Calculated properties

Compound  Symmetry  Case  Functional  Average DOS within approximately ±0.4 eV of the Fermi level [states/eV per atom]
ordered Hf$_{0.5}$Ti$_{0.5}$NiGe$_{2}$  P4mm, No. 99  -  optB86b-vdW  0.669
BaSr$_{2}$Cu  R3m, No. 160  neutral point defect Sr$_{\mathrm{Ba}}$, 28-atom cell  DFT (r2SCAN)  1.012